| compound | system | theory | remark | interlayer spacing between cation layers 1 and 2 (numbered from the positively polarized surface) [Å] | interlayer spacing between cation layers 2 and 3 (numbered from the positively polarized surface) [Å] | interlayer spacing between cation layers 3 and 4 (numbered from the positively polarized surface) [Å] | interlayer spacing between cation layers 4 and 5 (numbered from the positively polarized surface) [Å] | interlayer spacing between cation layers 5 and 6 (numbered from the positively polarized surface) [Å] | interlayer spacing between cation layers 6 and 7 (numbered from the positively polarized surface) [Å] |
|---|---|---|---|---|---|---|---|---|---|
| a free-standing (101) film of 8 cation layers cut from polar orthorhombic (Pca21) Hf0.5Zr0.5O2 | polar axis c, Hf and Zr in alternate planes, with 1 × (3 O replaced by 2 N) on each face per 37 Å² cell, faces named by its polarization as cut | r2SCAN+rVV10 | not checked against measurements; the film left that phase as it relaxed, and what it became depends on the search | 1.474 | 1.939 | 1.929 | 1.930 | 1.934 | 1.935 |